crystal & space group & system & theory & remark & result \\
\hline
Al$_2$GaNa$_4$Si$_3$O$_{12}$I & Cc & (100) facet & r²SCAN & perhaps lowered by a distortion & surface energy 1.1 J/m2 \\
Zr$_2$CN & R$\bar{3}$m & - & optB86b-vdW & - & net moment 0.0 μB/atom \\
ScYO$_3$ & P6$_3$cm & - & r²SCAN & - & energy of formation -3.8 eV/atom \\
X2-Sc$_2$SiO$_5$ & - & - & HSE & - & computed least direct gap 6.43 eV \\
Au$_3$Ta & P4/mmm & - & r²SCAN & - & root-mean-square Fermi velocity 7.47 10⁵ m/s; plasma frequency along a 7.16 eV; plasma frequency along b 7.16 eV; plasma frequency along c 5.15 eV \\
Y4As3 & R-3m & - & r2SCAN, from the Fermi surface & - & mean plasma frequency in r2SCAN 2.22 eV \\
MoLa$_2$O$_6$ & I4$_1$/acd & (112) facet & r²SCAN & - & surface energy 0.7 J/m2 \\
In$_2$Ba$_3$P$_4$ & C2/c & - & r2SCAN+rVV10 & - & computed band gap 1.5 eV \\